Calculated properties

La2Cu2Si (space group Cmmm) by r2SCAN -> interband ε2 (3 eV) 11, interband ε2 (5 eV) 7.3